reaction TaBr5(g) + 7/3 [AlCl3]2(g) + 7 H2(g) → Al3Ta(s) + 5/3 AlBr3(g) + 14 HCl(g)
functional: ωB97M(2) with measured sublimation enthalpies and rev-vdW-DF2's formation energy of the solid
remark: the same calculation in ωB97M-V missed its lab check
reaction enthalpy at 298 K: 14.85 eV

reaction Ir(cod)Cp(g) + 26 H2O(g) → Ir(s) + 13 CO2(g) + 69/2 H2(g), cod: 1,5-cyclooctadiene
functional: CCSD(T) with measured sublimation enthalpies
reaction enthalpy at 298 K: 10.90 eV

reaction Ru(cymene)(chd)(g) + 21 H2(g) → Ru(s) + 16 CH4(g), chd: 1,3-cyclohexadiene, cymene: p-cymene
functional: CCSD(T) with measured sublimation enthalpies
reaction enthalpy at 298 K: -13.83 eV

the reaction IrH(PF3)4(g) + 1/2 Si2Cl6(g) + H2(g) → IrSi(s) + 4 PF3(g) + 3 HCl(g)
functional: ωB97M(2) with measured sublimation enthalpies and rev-vdW-DF2's formation energy of the solid
remark: the same calculation in ωB97M-V missed its lab check
reaction enthalpy at 298 K: 3.85 eV